According to harmonic transition-state theory on r2SCAN+rVV10//rev-vdW-DF2, the reaction Al(EtCp)I2* → Al(EtCp)I* + I* on Al/Ir-terminated IrAl(110) (remark: the same calculation in rev-vdW-DF2 missed its lab check on barriers; an adsorbate's ring lies on the surface, and has nearly left its metal; DFT didn't follow the whole path) has a log₁₀ of the forward rate constant kf (s⁻¹) at 200 °C of 12.2, a log₁₀ of the forward rate constant kf (s⁻¹) at 300 °C of 12.2, a log₁₀ of the forward rate constant kf (s⁻¹) at 400 °C of 12.3 and a lg(k_rev/s⁻¹) at 300 °C, site-normalised, unit coverages of 7.8.
At the DFT-PBEsol level, rock salt ZnO with Li on 4.17% of the cation sites and Al on 4.17% of the cation sites (stress-free, one quasi-random Zn44Li2Al2O48 cell) (remark: not checked against measurements) shows a lattice parameter a of 4.249 Å.
At the r2SCAN+rVV10 level, 4H-SiC(0001), with one H on each top Si atom, after replacing 1.0 H per nm² by Br (0.98 nm² cell) (remark: on the hexagonally stacked one of this polytype's two terraces) shows a number of cleaved back bonds in the supercell of 0.
At the HSE06 ΔSCF level, a Ga atom (bonded to 4 N at 1.90 to 1.96 Å; 4.0 Å from the defect's centre; 3.5 Å into the GaN from the interface at the Ga face (0001) of GaN) at interstitial H (charge -1; 0.1 Å into the amorphous Al2O3 from the interface at the Ga face (0001) of GaN) in a stack of Al2O3-covered GaN(0001) (remark: atoms' shifts narrowly missed their lab check; one small model of the interface; the glass has partly ordered) shows a Ga 2p core-level shift relative to the mean binding energy inside defect-free GaN of -0.54 eV.